DFT results

Within r2SCAN on HSE06 geometries, F on O's site next to interstitial H in HfZrO4 [Pc] (polar orthorhombic phase, Hf and Zr in alternate (001) planes, charge +1, spin 1/2, on the O site with 1 Hf and 2 Zr at a mean 2.11 Å, about C1 symmetry, nucleus: Zr with 6 O at 2.10 to 2.40 Å and 1 F at 2.20 Å, with the most spin) (remark: hardly checked against measurements for such a metal; this charge is never the stable one; much of the isotropic part may be the PAW potential's error; the isotropic part is numerically unsure by about 3 MHz; the orbital term is left out, and may be large; the isotropic part lacks core polarization; in a test radical the isotropic part was over 25% off the all-electron value) is found to have an isotropic ⁹¹Zr HFCC of 68.2 MHz.
Interstitial nitrogen (N_i) in monoclinic ZrO2 (charge 0, spin 1/2, about C1 symmetry, nucleus: Zr with 7 O at 2.05 to 2.35 Å and 1 N at 2.74 Å, 2.74 Å from the atom with the most spin) was studied in PBEsol on HSE06 geometries (remark: this charge is never the stable one; the isotropic part is numerically unsure by about 3 MHz; the isotropic part lacks core polarization), where its isotropic ⁹¹Zr HFCC equals 3.02 MHz.